{"formula": "the aqueous oxidation of the Ge-Si bond of Ge(OH)2F-SiH3 (a cluster model of SiGe) by H2O2", "case": "3 further explicit waters, etchant at 1 mol/L, multistep oxidation", "xc": "LC-ωPBE-D3(BJ)/SMD//B3LYP-D4", "remark": "this method missed its lab check; ωB97M-V's barriers for Ge and SiGe are far above those from measured etch rates", "overall free-energy barrier ΔG‡ (25 °C, largest climb from the reactants or any earlier minimum) [kJ mol⁻¹]": 106.5, "lg(k/s⁻¹) per bond from Eyring theory at 25 °C and c(etchant) = 1 mol/L": -5.9}
{"formula": "Pt adatom on Ru(0001)", "case": "unreacted with the surface", "xc": "RPBE", "remark": "the same calculation in r2SCAN+rVV10 missed its lab check", "binding energy relative to the free atom (positive = bound) [eV]": 4.64}